Crystal	Space group	Case	Method	Result
ordered Ba0.5Sr0.5TaO3	P4/mmm, no. 123	Cl replacing O (site 1 of 3), 1/24 substitution	DFT (PBEsol)	substitution energy 4.99 eV
Heusler LiPd2Ge	Fm-3m	Al substituting for Ge, 12.5% Al	DFT (LDA)	DOS within ~0.4 eV of EF 0.439 states/eV per atom